DFT results

wurtzite AlN alloyed with Mg and Ta at 16.7% and 8.33% of the cation sites, respectively, (0001) film at -1% biaxial strain, one quasi-random Al36Mg8Ta4N48 cell, single domain | DFT (LDA) (remark: not checked against measurements) | second-order elastic constant C11 344 GPa | second-order elastic constant C12 149 GPa | second-order elastic constant C13 120 GPa | second-order elastic constant C33 299 GPa | second-order elastic constant C44 94 GPa
the reaction CH3C(O)O* → CH2C(O)O* + H* on Ru(10-11) | rev-vdW-DF2 (remark: not checked against measurements) | reaction energy at infinite separation of the adsorbed species -0.15 eV